Cd6Sr2BaN6 (P-31m) / r2SCAN / SrCd2N2–BaCd2N2 mixing energy (P-3m1 endmembers as reference) 9.059 meV per atom